Simulation summary

Chromium substituting for aluminum (Cr_{Al}) in aluminium nitride (AlN) (charge +1, spin 1, about C3v symmetry, nucleus: Al with 4 N at 1.88 to 1.93 Å, 3.13 Å from the atom with the most spin, mean of 6 alike) was studied in DD-PBE0 on HSE06 geometries, where its quadrupole coupling constant CQ(²⁷Al) equals 4.12 MHz and its Voronoi atomic spin population ρ equals 0.005 electrons.

Within r2SCAN on HSE06 geometries, gallium substituting for aluminum adjacent to an interstitial hydrogen atom (Ga_{Al}–H_{i}) in corundum (aluminium oxide) (charge 0, spin 1/2, about C3 symmetry, nucleus: Al with 6 O at 1.89 to 1.96 Å and 1 H at 1.96 Å, 1.96 Å from the atom with the most spin) (remark: this charge is never the stable one) is found to have a quadrupole coupling constant CQ(²⁷Al) of 0.60 MHz and a Voronoi atomic spin population ρ of -0.001 electrons.